Task: estimate the HSE06 on r2SCAN geometries result for an O atom (bonded to 2 In and 1 Zn; 2.73 Å from the defect) at an O vacancy holding one H (charge +1; as H on metal; the missing O was bonded to 1 In and 2 Zn; nearest metals In at 1.9 Å, Zn at 2.2 Å, Zn at 2.3 Å, Zn at 3.3 Å and In at 4.1 Å) in amorphous InGaZnO4 of low density (5.24 g/cm³) (remark: such values missed their lab check; a learned potential made the glass; includes a lasting rearrangement of the glass).
Answer: ¹⁷O quadrupole coupling C_Q (eQV_zz/h) 6.37 MHz

Task: estimate the HSE06 on r2SCAN geometries result for an O atom (bonded to 1 In and 2 Ga; 2.95 Å from the defect) at interstitial H (charge +1; as a hydroxyl; nearest metals Zn at 2.4 Å, Zn at 2.5 Å, In at 2.6 Å, Zn at 2.7 Å and Zn at 3.0 Å) in amorphous In-Ga-Zn oxide (In:Ga:Zn = 1:3:2) (remark: such values missed their lab check; a learned potential made the glass).
Answer: ¹⁷O quadrupole coupling C_Q (eQV_zz/h) 5.44 MHz